DFT-PBE gives MgB2ZrO6 in R-3 (-2.25% (0001) biaxial strain) (remark: doubtful) an electron effective mass of 2.59 m₀.